Computed values

transition-state theory on optB88-vdW//r2SCAN+rVV10 (no better than guessing on published processes) run on bare W(110) versus amorphous Si3N4 with 4.3 NH2 and 4.3 NH per nm², initial uptake of HfCl4 after the inhibitor dichlorodimethylsilane (100 Pa; a full layer wherever it stays), precursor at 10 Pa (remark: r2SCAN+rVV10 missed its lab check on sticking probabilities; first steps on ideal surfaces, not a film's selectivity; one patch of a glass that a learned potential made; the limits are for a further step that takes 1 s or no time; the slab has a lower form; this approach missed its lab check on selectivity; uptake on W(110) is rough) finished: lower bound on the orders of magnitude by which uptake is faster on W(110) than on Si3N4 at 150 °C = 6.3, lower bound on the orders of magnitude by which uptake is faster on W(110) than on Si3N4 at 250 °C = 2.9, lower bound on the orders of magnitude by which uptake is faster on W(110) than on Si3N4 at 350 °C = 0.6, upper end of the range of log10(rate on W(110) / rate on Si3N4) for uptake at 150 °C = 15.2, upper end of the range of log10(rate on W(110) / rate on Si3N4) for uptake at 250 °C = 13.6, upper end of the range of log10(rate on W(110) / rate on Si3N4) for uptake at 350 °C = 12.3